First-principles data

Q: What does r2SCAN give for MnAl₂B (Pmmn, No. 59)?
A: The bulk modulus B0 is 107 GPa.